Hf on Zn's site near the interface of amorphous Al2O3 on amorphous InGaZn4O7, 2.3 Å into the amorphous InGaZn4O7 from interface 1 by TASK (remark: one site in one model; shallow levels aren't counted) -> charge state stable throughout the band gap of amorphous InGaZn4O7 2 e